Calculated properties

* SrPdZnGe2 (space group I-4m2): DFT (PBEsol) lowest ω$_{opt}$(Γ) (< 0 if imaginary) 45.57 cm⁻¹